First-principles data

Task: estimate the a calculation of effective masses (r²SCAN on HSE06's structure, without spin-orbit coupling) result for monoclinic Ga2AlAsTe3 (Cm, monoclinic).
Answer: energy of the lowest opposite-spin conduction state above the conduction band minimum 0.00 eV, vertical energy gap from the conduction band edge to the next band up 0.69 eV, minimum splitting between the top two valence bands near the VBM 0.69 eV, lowest hole effective mass in any crystal direction 0.23 m₀, hole effective mass in the heaviest direction 10.45 m₀ and absolute VBM offset between spin channels 0.00 eV

Task: estimate the a calculation of effective masses (r²SCAN on HSE06's structure, without spin-orbit coupling) result for rhombohedral CsZr2(AsO4)3 (R-3c, rhombohedral).
Answer: energy of the lowest opposite-spin conduction state above the conduction band minimum 0.00 eV, vertical energy gap from the conduction band edge to the next band up 0.07 eV, minimum splitting between the top two valence bands near the VBM 0.00 eV, lowest hole effective mass in any crystal direction 6.73 m₀, hole effective mass in the heaviest direction 8.38 m₀ and absolute VBM offset between spin channels 0.00 eV

Q: What does a calculation of effective masses (r²SCAN on HSE06+D3's structure, without spin-orbit coupling) give for SnTe2 (I-42d)?
A: The energy of the lowest opposite-spin conduction state above the conduction band minimum is 0.00 eV, the vertical energy gap from the conduction band edge to the next band up is 0.19 eV, the minimum splitting between the top two valence bands near the VBM is 0.03 eV, the lowest hole effective mass in any crystal direction is 0.45 m₀, the hole effective mass in the heaviest direction is 0.50 m₀ and the absolute VBM offset between spin channels is 0.00 eV.

Q: What does a calculation of effective masses (r²SCAN on HSE06's structure, without spin-orbit coupling) give for tetragonal SrTa2Sb2O9 (I4/mmm, tetragonal)?
A: The energy of the lowest opposite-spin conduction state above the conduction band minimum is 0.00 eV, the vertical energy gap from the conduction band edge to the next band up is 0.22 eV, the minimum splitting between the top two valence bands near the VBM is 0.00 eV, the lowest hole effective mass in any crystal direction is 2.84 m₀, the hole effective mass in the heaviest direction is 10.77 m₀ and the absolute VBM offset between spin channels is 0.00 eV.

Task: estimate the a calculation of effective masses (r²SCAN on HSE06's structure, without spin-orbit coupling) result for zinc-blende MgSe.
Answer: energy of the lowest opposite-spin conduction state above the conduction band minimum 0.00 eV, vertical energy gap from the conduction band edge to the next band up 4.47 eV, minimum splitting between the top two valence bands near the VBM 0.00 eV, lowest hole effective mass in any crystal direction 1.32 m₀, hole effective mass in the heaviest direction 1.32 m₀ and absolute VBM offset between spin channels 0.00 eV

Task: estimate the a calculation of effective masses (r²SCAN on HSE06's structure, without spin-orbit coupling) result for monoclinic HfSnO4 (P2/c, monoclinic).
Answer: energy of the lowest opposite-spin conduction state above the conduction band minimum 0.00 eV, vertical energy gap from the conduction band edge to the next band up 1.23 eV, minimum splitting between the top two valence bands near the VBM 0.00 eV, lowest hole effective mass in any crystal direction 2.42 m₀, hole effective mass in the heaviest direction 3.25 m₀ and absolute VBM offset between spin channels 0.00 eV

Task: estimate the a calculation of effective masses (r²SCAN on HSE06's structure, without spin-orbit coupling) result for monoclinic Ga2S3.
Answer: energy of the lowest opposite-spin conduction state above the conduction band minimum 0.00 eV, vertical energy gap from the conduction band edge to the next band up 0.54 eV, minimum splitting between the top two valence bands near the VBM 0.51 eV, lowest hole effective mass in any crystal direction 0.65 m₀, hole effective mass in the heaviest direction 7.67 m₀ and absolute VBM offset between spin channels 0.00 eV

Q: What does a calculation of effective masses (r²SCAN on HSE06's structure, without spin-orbit coupling) give for monoclinic Ca7W4O19 (C2/m, monoclinic)?
A: The energy of the lowest opposite-spin conduction state above the conduction band minimum is 0.00 eV, the vertical energy gap from the conduction band edge to the next band up is 0.13 eV, the minimum splitting between the top two valence bands near the VBM is 0.01 eV, the lowest hole effective mass in any crystal direction is 5.41 m₀, the hole effective mass in the heaviest direction is 8.97 m₀ and the absolute VBM offset between spin channels is 0.00 eV.

Task: estimate the a calculation of effective masses (r²SCAN on HSE06's structure, without spin-orbit coupling) result for wurtzite GaP (P63mc).
Answer: energy of the lowest opposite-spin conduction state above the conduction band minimum 0.00 eV, vertical energy gap from the conduction band edge to the next band up 0.62 eV, minimum splitting between the top two valence bands near the VBM 0.00 eV, lowest hole effective mass in any crystal direction 0.54 m₀, hole effective mass in the heaviest direction 0.90 m₀ and absolute VBM offset between spin channels 0.00 eV
In the lab, GaP (sphalerite, F-43m) shows a hole mass of 0.67 m_e.

Task: estimate the a calculation of effective masses (r²SCAN on HSE06+D3's structure, without spin-orbit coupling) result for Ga2Te5 (C2/m).
Answer: energy of the lowest opposite-spin conduction state above the conduction band minimum 0.00 eV, vertical energy gap from the conduction band edge to the next band up 0.33 eV, minimum splitting between the top two valence bands near the VBM 0.24 eV, lowest hole effective mass in any crystal direction 0.17 m₀, hole effective mass in the heaviest direction 2.10 m₀ and absolute VBM offset between spin channels 0.00 eV

Q: What does a calculation of effective masses (r²SCAN on HSE06's structure, without spin-orbit coupling) give for HfGeO4 (I41/a)?
A: The energy of the lowest opposite-spin conduction state above the conduction band minimum is 0.00 eV, the vertical energy gap from the conduction band edge to the next band up is 0.77 eV, the minimum splitting between the top two valence bands near the VBM is 0.00 eV, the lowest hole effective mass in any crystal direction is 2.28 m₀, the hole effective mass in the heaviest direction is 29.45 m₀ and the absolute VBM offset between spin channels is 0.00 eV.

Task: estimate the a calculation of effective masses (r²SCAN on HSE06's structure, without spin-orbit coupling) result for trigonal Sr3P2O2S6 (P-3m1, trigonal).
Answer: energy of the lowest opposite-spin conduction state above the conduction band minimum 0.00 eV, vertical energy gap from the conduction band edge to the next band up 1.46 eV, minimum splitting between the top two valence bands near the VBM 0.30 eV, lowest hole effective mass in any crystal direction 0.55 m₀, hole effective mass in the heaviest direction 10.62 m₀ and absolute VBM offset between spin channels 0.00 eV

Q: What does a calculation of effective masses (r²SCAN on HSE06's structure, without spin-orbit coupling) give for orthorhombic MgGa2SnN4 (Pmn2_1, orthorhombic)?
A: The energy of the lowest opposite-spin conduction state above the conduction band minimum is 0.00 eV, the vertical energy gap from the conduction band edge to the next band up is 2.52 eV, the minimum splitting between the top two valence bands near the VBM is 0.00 eV, the lowest hole effective mass in any crystal direction is 0.98 m₀, the hole effective mass in the heaviest direction is 2.19 m₀ and the absolute VBM offset between spin channels is 0.00 eV.

Task: estimate the a calculation of effective masses (r²SCAN on HSE06's structure, without spin-orbit coupling) result for monoclinic InAlTe3 (Cc, monoclinic).
Answer: energy of the lowest opposite-spin conduction state above the conduction band minimum 0.00 eV, vertical energy gap from the conduction band edge to the next band up 0.55 eV, minimum splitting between the top two valence bands near the VBM 0.14 eV, lowest hole effective mass in any crystal direction 0.46 m₀, hole effective mass in the heaviest direction 8.54 m₀ and absolute VBM offset between spin channels 0.00 eV